Computed values

| Compound | Case | Theory | Remark | kiz (Maxwellian, Te = 2 eV) [m³/s] | kiz (Maxwellian, Te = 3 eV) [m³/s] | kiz (Maxwellian, Te = 5 eV) [m³/s] | kiz (Maxwellian, Te = 10 eV) [m³/s] |
|---|---|---|---|---|---|---|---|
| gaseous Hf(SiH3)(OMe)3 | name: trimethoxo(silyl)hafnium | binary-encounter-Bethe (BEB) theory on Hartree-Fock orbitals with an ωB97M-V threshold | not checked against measurements; Hartree-Fock's electronic state may differ from DFT's | 5.8e-16 | 4.3e-15 | 2.7e-14 | 1.4e-13 |
| gaseous AlClBr2 | name: dibromochloroaluminium | binary-encounter-Bethe (BEB) theory on Hartree-Fock orbitals with an ωB97M-V threshold | not checked against measurements | 2.5e-16 | 2.5e-15 | 1.8e-14 | 9.6e-14 |